Calculated properties

With r²SCAN, we obtain for yttrium scandium platinum silicide (YScPt₄Si₂) (Amm2, orthorhombic) a small-sphere absorption in water over the 400–700 nm range of 11 μm²/μm³ and a small-sphere absorption in water over the 700–1350 nm range of 5.2 μm²/μm³.
Calculations on Ti₃RuIr₂ intermetallic (P4/mmm, tetragonal) with r²SCAN yield a ⟨ε_2^inter⟩ (800–2500 nm) of 29.
With r²SCAN, we obtain for Ni₂RuPtAl₄ intermetallic (R3̄m, rhombohedral) an E_f of -0.77 eV atom⁻¹.
Calculations on ScIr₂Ga intermetallic (P4/mmm, tetragonal) with r²SCAN yield a ⟨ε_2^inter⟩ (800–2500 nm) of 42.